First-principles data

Q: What does hybrid DFT (HSE06) give for magnesium metaborate (I-4)?
A: The total magnetic moment per atom is 0.0 μB/atom.

Q: What does r2SCAN+rVV10 give for KAgCu2Te2 (C2/m)?
A: The total magnetic moment per atom is 0.0 μB/atom.

Q: What does DFT (r2SCAN) give for BaMgHgAs2 (I-4m2)?
A: The total magnetic moment per atom is 0.0 μB/atom.

Task: estimate the DFT-PBE result for Cs2PdI2Cl4 (I4/mmm).
Answer: total magnetic moment per atom 0.0 μB/atom

Q: What does DFT-PBE give for LiY2Si2 (P4/mbm)?
A: The total magnetic moment per atom is 0.0 μB/atom.

Task: estimate the DFT-PBE result for Rb2Au2Hg (Ibam).
Answer: total magnetic moment per atom 0.0 μB/atom

Task: estimate the DFT (r2SCAN) result for KV4C3O2 (R-3m).
Answer: total magnetic moment per atom 0.0 μB/atom

Q: What does DFT (r2SCAN) give for HfNi3H4 (P63mc)?
A: The total magnetic moment per atom is 0.0 μB/atom.

Task: estimate the r2SCAN+rVV10 result for (NO2)OsF6 (Cmmm).
Answer: total magnetic moment per atom 0.0 μB/atom

Task: estimate the DFT-PBE result for YNiP (Pnma).
Answer: total magnetic moment per atom 0.0 μB/atom

Q: What does DFT (r2SCAN) give for BaMgZnSb2 (I-4m2)?
A: The total magnetic moment per atom is 0.0 μB/atom.

Q: What does r2SCAN+D4 give for C2H5SBr (P21)?
A: The total magnetic moment per atom is 0.0 μB/atom.

Task: estimate the HSE06+D3 result for TiGeBr6 (P31m).
Answer: total magnetic moment per atom 0.0 μB/atom

Q: What does DFT (r2SCAN) give for ZrBeSi (P-6m2)?
A: The total magnetic moment per atom is 0.0 μB/atom.

Task: estimate the r2SCAN+rVV10 result for KAg2VS4 (P2).
Answer: total magnetic moment per atom 0.0 μB/atom

Task: estimate the DFT (r2SCAN) result for Zr2Pt3Zn (P4/mmm).
Answer: total magnetic moment per atom 0.0 μB/atom

Task: estimate the r2SCAN+rVV10 result for LaAsSe (P21/m).
Answer: total magnetic moment per atom 0.0 μB/atom

Q: What does DFT (r2SCAN) give for Cs2ZnSiTe4 (C2)?
A: The total magnetic moment per atom is 0.0 μB/atom.

Task: estimate the DFT (r2SCAN) result for Rb2TcOF4 (P4/mmm).
Answer: total magnetic moment per atom 0.4 μB/atom

Q: What does DFT-PBE give for Ba3CdTe4 (I-43m)?
A: The total magnetic moment per atom is 0.0 μB/atom.

Task: estimate the DFT (r2SCAN) result for LaPt2Sn2 (P63/mmc).
Answer: total magnetic moment per atom 0.0 μB/atom

Task: estimate the hybrid DFT (HSE06) result for germanium(IV) oxide (I4/m).
Answer: total magnetic moment per atom 0.0 μB/atom

Task: estimate the DFT (r2SCAN) result for LaAg3O4 (Pm-3n).
Answer: total magnetic moment per atom 0.0 μB/atom

Q: What does DFT-PBE give for Cu2B2SeS3 (Pmn21)?
A: The total magnetic moment per atom is 0.0 μB/atom.